Computed values

formula, space group, case, theory, remark, result
Ag diffusion along the coincidence interface of Cu(111) with Si-terminated 3C-SiC(111), -, "matched at 13:9 surface cells, rotated by 13.9°, SiC strained by -1.4% and -1.4%", r2SCAN meta-GGA, this method missed its lab check; an idealized interface, "activation energy including any defect formation (along [-101]) 1.55 eV; activation energy including any defect formation (along [1-21]) 1.55 eV; activation energy in the easiest direction minus the bulk's -0.25 eV; activation energy in the easiest direction minus the bulk's, plus the segregation energy -0.33 eV"
monoclinic ZrO2, P21/c, "Ga on Zr's site next to a vacancy of O, charge -2, spin 1/2, on the O site with 3 Zr at a mean 2.09 Å, about C1 symmetry, nucleus: Ga with 2 O at 1.93 to 2.14 Å, part of the defect, 2.99 Å from the atom with the most spin", PBEsol on HSE06 geometries, -, quadrupole coupling eQVzz/h of ⁶⁹Ga -45.6 MHz; net spin on the atom (in its Voronoi cell) 0.059 electrons
amorphous indium gallium zinc oxide with an atomic ratio of In:Ga:Zn = 2:1:1, -, "O atom (neighbours Ga at 1.83 Å (which has 4 O), Ga at 1.95 Å (5 O), In at 2.16 Å (6 O)), defect-free, quenched sample 8, 1 eV broadening, energy scale calibrated to ZnO's measured peak", LAK with a full core hole on r2SCAN geometries, such values missed their lab check; a learned potential made the glass, onset of the O K-edge absorption (where the cross-section reaches 0.25 Mb) 531.96 eV; centroid of the O K-edge absorption (over 528 to 548 eV) 538.84 eV; peak energy of the O K-edge absorption (1st of 3 peaks) 533.6 eV; peak energy of the O K-edge absorption (2nd of 3 peaks) 539.7 eV; peak energy of the O K-edge absorption (3rd of 3 peaks) 546.0 eV
beta-Ga2O3, C2/m, "K on Ga's site, octahedral Ga site, charge -2", r2SCAN meta-GGA, -, displacement of K from the lattice site 0.24 Å
V_As near the interface of coherently strained In0.5Al0.5As on In0.5Ga0.5As(001), -, "3.7 Å into the In0.5Ga0.5As from interface 1, at a site bonded to 2 Ga + 2 In", HSE06 hybrid DFT, one site in one model; a metastable level; this method missed its lab check, vertical level above valence band of In0.5Ga0.5As (charge +3 to +2) 0.51 eV; relaxation energy after the vertical transition (charge +3 to +2) 0.51 eV; mass-weighted displacement ΔQ between the charge states (+3/+2) 10.1 amu^½ Å
bare monoclinic HfO2(001), -, "surface Hf atom (bonded to 5 O, and to F of the adsorbate; 0.9 Å below the adsorbate-free surface's top heavy atom; one of 2 alike) beside reacted XeF2 (split into Xe (on Hf) and 2 × F (on Hf)), coverage 0.95 per nm²", PBEsol ΔSCF on r2SCAN+rVV10 geometries, "its lab check passed, but had no case like this; the surface is metastable, as it has a lower form; its calibration, in a metal, may not carry over; other products may be lower; less sure for a transition metal in a compound", "core-level Hf 4f7/2 binding energy (from the vacuum level of the adsorbate-free surface, calibrated to one measured line) 21.61 eV"
bare hexagonal La2O3(0001), -, "ordered monolayer of the sulfonic acid C4H10O3S (R-SO3H → RSO3* + H*, R = butyl, H* on a surface anion), 3.74 molecules per nm², 2 per cell", rev-vdW-DF2, this kind of calculation missed its lab check; includes a rearrangement of the surface, "monolayer thickness (from the uncoated surface's top atom to the molecules', not counting H) 7.0 Å"
GeTe, R3m, "polar rhombohedral structure, in tension along [2-1-10], other stresses relaxed", r2SCAN meta-GGA, past the first instability in r2SCAN, "transverse strain (perpendicular to the load and to [01-10], at 5% tensile strain) -1.6 %; transverse strain (perpendicular to the load and to [01-10], at 7.5% tensile strain) -1.9 %; transverse strain (perpendicular to the load and to [01-10], at 10% tensile strain) -2.1 %; transverse strain (perpendicular to the load and to [01-10], at 12.5% tensile strain) -2.0 %; transverse strain (perpendicular to the load and to [01-10], at 15% tensile strain) -1.6 %; transverse strain (perpendicular to the load and to [01-10], at 17.5% tensile strain) -0.7 %"
ferroelectric o-phase (Pca21) HfO2 (001) layer between two grounded W (110) contacts, -, "8 cation planes thick, bcc W strained to fit the film, abrupt single-domain model, polarization counted from cubic fluorite, with 1/2 O added and 1/2 H added for each outermost cation at its top interface, at the top electrode", PBEsol with a finer k-mesh on r2SCAN+rVV10 geometries, the same calculation in r2SCAN+rVV10 missed its lab check; includes any change in the interface's bonding, change in the electron barrier on polarization switching (pointing away from the electrode minus toward it) -0.07 eV
amorphous indium gallium zinc oxide with an atomic ratio of In:Ga:Zn = 3:1:1, -, nearest metal to an H on metal at interstitial H (charge -1), LAK on r2SCAN geometries, such values missed their lab check; a learned potential made the glass; some sites include a lasting rearrangement of the glass; most sites probably have a lower form, size of the quadrupole coupling C_Q of ⁶⁷Zn (mean over 11 sites where that is Zn) 16.6 MHz; size of the quadrupole coupling C_Q of ⁶⁷Zn (lowest of 11 sites where that is Zn) 9.6 MHz; size of the quadrupole coupling C_Q of ⁶⁷Zn (highest of 11 sites where that is Zn) 24.2 MHz; scatter (1σ) of the size of the quadrupole coupling C_Q of ⁶⁷Zn (over 11 sites where that is Zn) 4.9 MHz; size of the quadrupole coupling C_Q of ⁶⁷Zn (mean over the 7 sites where it's bonded to 3 O and 1 H) 16.0 MHz; size of the quadrupole coupling C_Q of ⁶⁷Zn (mean over the 4 sites where it's bonded to 4 O and 1 H) 17.7 MHz
argutite (germanium dioxide), -, "Cu-for-Ge substitution, charge 0, spin 3/2, about Cs symmetry, nucleus: O with 2 Ge at 1.82 to 1.87 Å and 1 Cu at 1.94 Å, 1.94 Å from the atom with the most spin", DD-PBE0 on HSE06 geometries, -, isotropic ¹⁷O hyperfine coupling a -20.5 MHz; axial ¹⁷O hyperfine coupling b (A∥ = a + 2b) -7.59 MHz; quadrupole coupling eQVzz/h of ¹⁷O 8.35 MHz; net spin on the atom (in its Voronoi cell) 0.129 electrons
amorphous gallium-zinc oxide (5:1 Ga:Zn), -, "Zn atom (bonded to 4 O; to 5 O without the defect; 3.46 Å from the defect) at an O vacancy (charge 0; the missing O was bonded to 3 Ga; nearest metals Ga at 1.5 Å, Ga at 1.7 Å, Ga at 2.9 Å, Ga at 3.0 Å and Zn at 3.5 Å)", r2SCAN meta-GGA, not checked against measurements; a learned potential made the glass; with the core hole its sign may differ, initial-state Zn 1s binding-energy shift (relative to its element's mean in the defect-free film) 0.46 eV; initial-state Zn 1s binding-energy shift (relative to the same atom without the defect) 0.49 eV
4H-SiC, P63mc, "Be on Si's site next to Mg on Si's site, 4H polytype, charge -1, spin 1/2, on the hexagonal site of Si and the hexagonal site of Si, about C1 symmetry, nucleus: C with 3 Si at 1.86 to 1.91 Å, 5.5 Å from the atom with the most spin", HSE06 hybrid DFT, may be spin-contaminated, principal ¹³C hyperfine value (smallest in size) -17.5 MHz; principal ¹³C hyperfine value (middle in size) -18.0 MHz; principal ¹³C hyperfine value (largest in size) -87.8 MHz; core-polarization part of the isotropic ¹³C hyperfine coupling 26.7 MHz
perovskite BaTiO3 with 1 Nd for Ba and 1 Al for Ti in 8 formula units, -, "one quasi-random cell, stress-free, space group R3m, pseudocubic axes a ≤ b ≤ c, single domain at 0 K and fixed strain", DFT-LDA, "the same calculation in r2SCAN+rVV10 missed its lab check; the cell is polar, so this may be a frozen ferroelectric's response", mean static permittivity 152; static permittivity along a 152; static permittivity along b 152; static permittivity along c 152
(111) face of bare iridium, -, "ordered monolayer of the sulfonic acid C18H38O3S (R-SO3H → RSO3* + ½ H2, R = octadecyl), 4.49 molecules per nm², 2 per cell", rev-vdW-DF2, not checked against measurements, work function of the uncoated surface 5.79 eV
zinc oxide (ZnO), -, "complex of an In-for-Zn substitution and a missing O atom, in its lowest form at each charge", DD-r2SCAN, not checked against measurements, "relaxation volume (charge +1, Fermi level at the valence band top) 2.8 Å³; relaxation volume (charge +1, Fermi level at the conduction band bottom) 5.3 Å³; slope of the formation energy with tensile biaxial strain in the (001) plane (charge +1, Fermi level at the valence band top) -34 meV/%; slope of the formation energy with tensile strain under uniaxial stress along [100] (charge +1, Fermi level at the valence band top, minimum over orientations) -14 meV/%; slope of the formation energy with tensile strain under uniaxial stress along [100] (charge +1, Fermi level at the valence band top, maximum over orientations) -7 meV/%"
amorphous gallium-zinc oxide (2:1 Ga:Zn), -, "Zn atom (bonded to 4 O at 1.87 to 2.10 Å), defect-free, quenched sample 7", r2SCAN meta-GGA, such values missed their lab check; a learned potential made the glass, quadrupole coupling C_Q of ⁶⁷Zn -23.9 MHz; field-gradient asymmetry η 0.72
amorphous indium gallium zinc oxide with an atomic ratio of In:Ga:Zn = 5:1:3, -, "Zn atom (neighbours O at 1.96, 1.96 and 1.98 Å; H at 1.62 Å; nearest metal Zn at 2.69 Å; 1.62 Å from the defect) at an O vacancy holding one H (charge +1; as H on metal; the missing O was bonded to 3 In and 1 Zn; nearest metals Zn at 1.9 Å, In at 2.1 Å, In at 2.2 Å, In at 2.8 Å and Zn at 3.0 Å)", r2SCAN ΔSCF, "not checked against measurements; a learned potential made the glass; without the cell's charged background, about 0.2 eV higher per unit of positive charge", core-level Zn 2p binding-energy shift (relative to its element's mean in the defect-free film) 0.41 eV
clean (0001) surface of ruthenium, -, "band of the symmetric W-F stretch of F bonded to W (one mode per cell) at the reacting site before the step WF4* → WF3* + F* (earlier: WF6 dissociates at its bond to F, then the fragment gives F to the face), 1.0 nm² cell", r2SCAN+rVV10, such values missed their lab check in r2SCAN+rVV10, harmonic wavenumber 694 cm-1
amorphous indium gallium zinc oxide with an atomic ratio of In:Ga:Zn = 2:1:2, -, "O atom (bonded to 2 In and 2 Zn; 3.87 Å from the defect) at an O vacancy (charge +2; the missing O was bonded to 2 In, 1 Ga and 1 Zn; nearest metals Zn at 2.0 Å, Ga at 2.5 Å, In at 2.6 Å, In at 2.7 Å and Ga at 2.8 Å)", LAK on r2SCAN geometries, such values missed their lab check; a learned potential made the glass, quadrupole coupling C_Q of ¹⁷O -2.63 MHz
Ni2Si, Pnma, "Ar trapped at a vacancy of Ni, the lowest of the inequivalent Ni sites, Ar next to 10 Ni and 6 Si, including the vacancy's formation, Ar taken from Ar gas, removed Ni referred to the pure element", r2SCAN+rVV10 on rescaled r2SCAN geometries, not checked against measurements, solution energy (without zero-point energy) 9.16 eV; solution energy (with zero-point energy from r2SCAN) 9.20 eV
MgZnO2 (Pmc21) with W on 6.25% of the Mg sites (1.3×10²¹ cm⁻³), -, "ordered alloy, periodic array of neutral dopants, at the undoped r2SCAN lattice, site symmetry m, no spin-orbit coupling", TASK on r2SCAN geometries, "not checked against measurements; another form is close in energy, and other methods may prefer it", theoretical mean energy of the second-lowest majority-spin impurity band in the gap (above the valence band edge) 2.89 eV; theoretical bottom of the second-lowest majority-spin impurity band in the gap (above the valence band edge) 2.89 eV; theoretical top of the second-lowest majority-spin impurity band in the gap (above the valence band edge) 2.90 eV; filling of the second-lowest majority-spin impurity band in the gap 100 %; share on W of the second-lowest majority-spin impurity band in the gap 70 %; share on W's neighbors of the second-lowest majority-spin impurity band in the gap 22 %
hydroxylated (101) face of α-cristobalite SiO2 with 4.9 OH nm⁻² present as single silanols, -, "gain peak (mostly the rock of CH3 bonded to N) in the infrared difference spectrum (after less before, reacting groups only, field normal to the surface, 20 cm-1 line width) of the step B-O-H* + Hf(NMe2)4 → B-O-Hf(NMe2)3* + HNMe2 (earlier: BCl3 binds at O-H and loses Cl as HCl, then H2O replaces the grafted group's Cl with OH, releasing HCl (twice)), 1.6 nm² cell", r2SCAN+rVV10, such values missed their lab check in r2SCAN+rVV10; the product may have lower forms, harmonic wavenumber 1274 cm-1
perovskite (KTaO3)_8 containing 4 substitutional Na at K positions, -, "one quasi-random cell, stress-free, space group Pmm2", r2SCAN+rVV10, not checked against measurements; functionals give different space groups, share of O in the valence band edge 1; share of Ta in the conduction band edge 0.95
gallium arsenide (GaAs), -, "complex of an As antisite on the Ga site and a B-for-Ga substitution, charge +1, Cs symmetry, local vibrational mode: the 2nd highest of 3", HSE06 at r2SCAN's lattice, -, "harmonic wavenumber (64-site cell, one k-point) 510 cm-1"
H loss from SiH3N(CH3)2* to form SiH2N(CH3)2* and H* on the Si-terminated (112) facet of tetragonal-phase MoSi2 already carrying 16.9 Si adatoms per nm², -, 1.24 nm² cell, rev-vdW-DF2, this method missed its lab check on clean surfaces' barriers; the layer has a lower arrangement that the search missed; the surface itself rearranges; the layer rearranges into a lower form than its reference, energy of the transition state relative to the gas-phase reactant -0.20 eV
the aqueous equilibrium [Mg(C2HO4)(H2O)4]⁺ ⇌ [Mg(C2O4)(H2O)4] + H⁺, -, "ligand, in any protonation state: oxalate", ωB97M-V/SMD//B3LYP-D4 with 12 explicit outer waters, this method missed its lab check; the method's mean absolute error on like measurements is 1.6 log units, pKa at 25 °C -1.3; standard Gibbs energy of reaction at 25 °C -7.3 kJ/mol
ordered Hf0.5Zr0.5O2, Pc, "Co-for-Hf substitution, polar orthorhombic phase, Hf and Zr in alternate (001) planes, charge +1, spin 1, about C1 symmetry, nucleus: Zr with 7 O at 2.08 to 2.29 Å, 3.63 Å from the atom with the most spin", r2SCAN on HSE06 geometries, "a lower, rearranged state exists; the ground state is unsure", net spin on the atom (in its Voronoi cell) 0.003 electrons
α-In2Se3-type monolayer of Al2SSe2 (Se-Al-S-Al-Se from the bottom), -, "in a form with sixfold metals and the middle anion centred (AbCaB), on the polar form's lattice", r2SCAN+rVV10, not checked against measurements, energy relative to the polar form 458.91 meV per 5-atom cell
amorphous indium-gallium oxide (1:5 In:Ga), -, "O atom (bonded to 3 Ga; 2.78 Å from the defect) at an O vacancy (charge +2; the missing O was bonded to 3 Ga; nearest metals Ga at 1.8 Å, Ga at 2.3 Å, Ga at 2.4 Å, Ga at 2.5 Å and In at 3.5 Å)", r2SCAN meta-GGA, "not checked against measurements; a learned potential made the glass; without the cell's charged background, about 0.2 eV higher per unit of positive charge; with the core hole its sign may differ", initial-state O 1s binding-energy shift (relative to its element's mean in the defect-free film) 0.33 eV; initial-state O 1s binding-energy shift (relative to the same atom without the defect) 0.33 eV
hydroxylated α-Al2O3(0001) slab carrying 15.3 bridging OH groups per square nanometre, -, "reaction O-H* + Al(OMe)3 → O-Al(OMe)2* + MeOH (first ligand exchange), 1.37 nm² cell", r2SCAN+rVV10, -, "highest occupied level of the slab (after the step, with any gaseous product gone, relative to vacuum) -5.79 eV; lowest unoccupied level of the slab (after the step, with any gaseous product gone, relative to vacuum) -0.86 eV; change in the cell's outward dipole (after the step, with any gaseous product gone, from the surface before the step) -0.49 e Å"
IGZO (InGaZnO4), P2/m, "S-for-O substitution, Ga and Zn ordered in rows, charge 0, Cs symmetry, atom: the defect's S, with 1 Ga and 3 In as neighbours", r2SCAN meta-GGA, the structure may be metastable in r2SCAN, "on-site force constant (stiffest axis, with all other atoms held) 23.6 eV/Å²; on-site force constant (middle axis, with all other atoms held) 10.6 eV/Å²; on-site force constant (softest axis, with all other atoms held) 10.1 eV/Å²"